DFT results

| formula | system | method | remark | energy above the bulk rutile polymorph (P42/mnm) plus free H2O at 0 K [meV per cation] | bulk energy of the corresponding polymorph with respect to rutile (P42/mnm) [meV per cation] |
|---|---|---|---|---|---|
| unsupported (010) thin film of brookite-phase TiO2 with 6 cation layers | indices for (a, b, c) = (9.2, 5.4, 5.1) Å, 5 H2O(ads) per 47 Å² on each side | r2SCAN+rVV10 | not checked against measurements; these methods wrongly put other TiO2 phases below rutile | -164.0 | -15.8 |